compound, space group, method, result
La3CNF2, "P2_1/m, monoclinic", r2SCAN, E_f -2.2 eV per atom
Rb2LiScCl6, "Fm-3m, cubic", r2SCAN+rVV10, net magnetization 0.0 μB per atom